KTe2 (Pmma); r²SCAN+rVV10, for its lowest face; E_surf 0.27 J/m^2; ionization potential of the surface 4.22 eV